Ge5Si4C (Imm2)
functional: r2SCAN
d_max from Ge to its first coordination shell: 2.399 Å

RuNi₃Ge₂Si₂ (Amm2, orthorhombic), +1% [010] uniaxial strain
functional: r2SCAN
d_max from Ge to its first coordination shell: 2.791 Å
mean transverse normal strain: -0.401 %

Hf₂TiNi₄Ge₄ (Immm, orthorhombic), -0.8% [010] uniaxial strain
functional: r2SCAN
d_max from Ge to its first coordination shell: 2.850 Å
mean transverse normal strain: 0.214 %

Hg3GeO4 (P1), +1.5% biaxial strain in the (100) plane
functional: r2SCAN+D3(BJ)
d_max from Ge to its first coordination shell: 1.785 Å
relative change in the (100) interplanar spacing: -1.267 %